Simulation summary

formula	symmetry	theory	average volume per atom [Å^3/atom]
tetragonal CrSO<sub>6</sub>	P4/mmm, tetragonal	LAK	10.9
MgAg2SnSe4	I-4	PET-MAD-S 1.6 (machine-learned potential)	27.4